crystal  system  method  remark  ε(0/-1) − E_VBM, Si [eV]
O vacancy with added H near the Si4O5N2/Si(001) interface  d_int = 4.7 Å (in a-Si4O5N2, from interface #1)  HISS  one site in one model; one charge is only metastable; its depth differs with its charge; the same calculation in HSE06 missed its lab check  1.95